## SiC (silicon carbide) (space group P63mc, #186), C_Si at a 90° Si-core Shockley partial on the (0001) basal plane, 4H polytype, Burgers vector 1/3⟨1-100⟩, line along ⟨11-20⟩, glide plane (0001), core structure: glide set, with the double-period reconstruction, one defect per 12.3 Å of line
r2SCAN results
nearest-neighbor distance of C at the dislocation core, charge state 0: 1.62 Å
Löwdin atomic charge of C at the dislocation core (defect charge state 0): -0.15 e
distance from the dislocation core center to the most stable site, q = 0: 2.5 Å
excess Voronoi volume of its most stable site in the clean dislocation core, for charge state 0: 14.5 %

## AlAs (aluminum arsenide) (space group F-43m, #216), C_As at the As core of the 30° Shockley partial dislocation, Burgers vector 1/6⟨112⟩, line along ⟨110⟩, glide plane (111), core structure: glide set, with its core atoms paired along the line, one defect per 16.1 Å of line
r2SCAN results
nearest-neighbor distance of C at the dislocation core, charge state -1: 1.98 Å
Löwdin atomic charge of C at the dislocation core (defect charge state -1): -1.08 e
distance from the dislocation core center to the most stable site, q = -1: 4.3 Å
excess Voronoi volume of its most stable site in the clean dislocation core, for charge state -1: -5.0 %

## Ge (space group Fd-3m), C on Ge's site at the perfect screw dislocation, Burgers vector 1/2⟨110⟩, line along ⟨110⟩, core structure: glide set, reconstructed with a double period, one defect per 16.1 Å of line
r2SCAN results
d_min(C–X) in bulk, X = any neighboring atom, charge state 0: 2.10 Å
Löwdin charge of C in the bulk, charge state 0: -0.61 e
relaxation volume in the bulk, charge state 0: -27.0 Å³